{"compound": "FeCoSi", "space_group": "Pnma", "method": "r2SCAN meta-GGA", "crystallographic density Dx [g cm⁻³]": 7.17, "E_compound − E_competing phases [meV per atom]": 130, "E_coh per atom [eV per atom]": 4.94, "density of states at the Fermi level [per eV per atom]": 0.63}
{"compound": "Mg2Ni3Pt (101)", "space_group": "No. 63", "method": "r2SCAN meta-GGA", "work function φ [eV]": 4.2}
{"compound": "Zn8Ge6IrTaO24", "space_group": "No. 2", "method": "r²SCANh", "calculated Eg (with SOC) [eV]": 1.70, "crystallographic density Dx [g cm⁻³]": 7.48, "E_compound − E_competing phases [meV per atom]": 125}
{"compound": "Ba2CdHfO5", "space_group": "No. 46", "method": "r2SCAN meta-GGA", "shear modulus of elasticity [GPa]": 51, "elastic modulus [GPa]": 133}